Crystal & Symmetry & Theory & Remark & Result \\
\hline
ScCsTe4 & C2/m & r²SCAN+rVV10 & - & bulk modulus K 19 GPa \\
Ga2Te3 & P42/mnm & r²SCAN+rVV10 & - & volume 33 Å³ per atom \\
Sr6MgCu22 & Fm-3m & DFT-r2SCAN & the magnetic order is undecided & net spin moment 0.0 μB/atom \\
BaRa2K2O4 & R-3m & HSEsol & - & volume 22 Å³ per atom \\